1. (111)-oriented SrF2 surface, reaction Sr* + 2 F* + H2(g) → Sr vacancy + SrHF(g) + HF(g) at a top Sr atom (originally bonded to 7 F), 1.29 nm² cell: r²SCAN+rVV10 (remark: this method missed its lab check on which materials etch) overall reaction energy per atom removed 9.07 eV
2. monolayer InSe on a polar monolayer of α-In2Se3-type Al2Te3, 1×1 on 1×1 cells, the polar layer strained to fit, the polar layer's dipole away from InSe, which lies on its sixfold side: rev-vdW-DF2 (remark: not checked against measurements) valence band maximum relative to the vacuum above -5.660 eV, conduction band minimum relative to the vacuum above -4.869 eV
3. Ga-substituted 4H-SiC (P63mc, 2.78% of Si atoms replaced, dopant density 1.3×10²¹ cm⁻³), periodic array of neutral dopants, site beside 4 C (hexagonal), at the undoped r2SCAN lattice, site symmetry 3m: r²SCAN (remark: not checked against measurements; another form is close in energy, and other methods may prefer it) change from spin-orbit coupling in the Fermi level's depth in the band (undoped host with as many holes in rigid bands) 0.004 eV
4. bare (110) face of tungsten, AlCl3 adsorbed on a full inhibitor layer of (dimethylamino)trimethylsilane (bound by SiMe3(NMe2) → SiC5H14N* + ½ H2; 2.0 per nm²), 1.48 nm² cell: transition-state theory on r²SCAN+rVV10 (remark: not checked against measurements; with estimated vibrations) Arrhenius activation energy of molecular desorption (250 °C) 1.30 eV, log10 of the prefactor of molecular desorption in s⁻¹ (250 °C) 16.7, log10 of the rate constant of molecular desorption in s⁻¹ (150 °C) 1.2, log10 of the rate constant of molecular desorption in s⁻¹ (250 °C) 4.2, log10 of the rate constant of molecular desorption in s⁻¹ (350 °C) 6.2
5. tetragonal (P42/nmc) ZrO2 with La on 12.5% of the cation sites and compensating vacancies on 3.12% of the O sites, clamped to the polar phase's (111) plane at -2% biaxial strain, in its own lowest orientation, one quasi-random Zr28La4O62 cell: PBEsol (remark: not checked against measurements; the tetragonal cell is distorted, and is tetragonal only on average) shortest edge of the pseudocubic cell 5.124 Å, middle edge of the pseudocubic cell 5.138 Å, longest edge of the pseudocubic cell 5.215 Å
6. the reaction SiI2CH2CHCH2* → SiICH2CHCH2* + I* on Si-terminated PtSi(011) (axes b < a < c): RPBE//rev-vdW-DF2 activation barrier from the adsorbed reactant 0.16 eV
7. zinc blende gallium arsenide (space group F-43m), B-O pair (B_Ga–O_As), charge +1, atom: O with 1 B at 1.32 Å and 1 Ga at 1.99 Å, part of the defect: PBEsol ΔSCF on r²SCAN geometries (remark: such values missed their lab check; one k-point can split like atoms by about 0.3 eV; less sure, as charge may have moved towards the hole) core-level O 1s binding-energy shift (relative to O on As's site at charge +1) 0.33 eV
8. gas-phase dissociation MeOCH2CH2OMe → CH2OMe + CH2OMe, parent molecule: 1,2-dimethoxyethane: r²SCAN-D4//ωB97X-D3(BJ) (remark: not checked against measurements) bond dissociation energy at 0 K 3.14 eV